DFT results

Mo thermal ALD on Mo(321) with MoCl4 as the precursor and Si2H6 as the co-reactant, doses: 10 Pa for 2 s then 100 Pa for 10 s, with 5 s purges by a mean-field microkinetic model on rev-vdW-DF2 (worse than guessing on published processes) (remark: this model missed its lab check; every site acts as a step edge in the model; some by-products' volatility is assumed; by-products leave only because the model's crowding weakens their binding; self-limited growth, with solid Mo3Si favoured) -> net growth per cycle (GPC) of Mo at 100 °C 8.5 atoms/nm², net growth per cycle (GPC) of Mo at 200 °C 7.5 atoms/nm²